DFT results

sodium manganese arsenide (NaMnAs) (P4/nmm, no. 129) | r2SCAN | mean surface energy of the equilibrium shape 0.50 J/m² | share of the equilibrium shape on its main form of face 46 % | flatness of the equilibrium shape 2.51 | elongation of the equilibrium shape 1 | sphericity of the equilibrium shape 0.80 | formation energy of a 5 nm particle -0.587 eV per atom
LiSrSb (Pnma) | r2SCAN | density 4.35 g/cm³ | energy above competing phases -79 meV/atom | cohesive energy 3.11 eV/atom
Li-Ca compound Li8Ca (I4/mmm, no. 139), (101) face | r2SCAN | surface energy 0.5 J/m2
MgAl2SnN4 (I-4) | r²SCANh | magnetic moment 0.0 μB/atom
Ti14Ge3N12 (0001) (P-6m2, no. 187) | r2SCAN | work function 5.5 eV
ordered MgSe0.75S0.25 (P-6m2, no. 187) | r²SCAN+rVV10 | computed band gap 3.2 eV
VW4Ge2Si (I4/mcm, no. 140) | PBEsol | formation energy -0.1 eV/atom
zirconium cobalt silicide (ZrCo2Si2) (I4/mmm, no. 139) | r2SCAN | shear modulus 125 GPa | Young's modulus 311 GPa
RhIrP (P4/nmm), (101) surface | r2SCAN | work function 4.8 eV
K2(NO2)Br (Pbca, no. 61) | r²SCAN+rVV10 | volume 23 Å³/atom
TiSi15C16 (10-10) (P3m1, no. 156) | r2SCAN (remark: on the TiSi3C4 side of (10−10), C next to Ti, H to C) | energy of CH4's fragments side by side in r2SCAN -1.23 eV
gallium zirconium telluride (Ga2ZrTe4) (R3m, no. 160), (0001) face | r²SCAN+rVV10 | surface energy 0.1 J/m2
Hf2TlH (P4/nmm) | r2SCAN | formation energy -0.2 eV/atom
CrPO4 (C2/m) | r2SCAN | shear modulus 91 GPa | Young's modulus 235 GPa
calcium copper sulfide (CaCu2S2) (P-3m1, no. 164), (01-11) face | r²SCAN+rVV10 | surface energy 0.5 J/m2
Ir2Zn2Sb (Pcca) | r2SCAN | volume 16 Å³/atom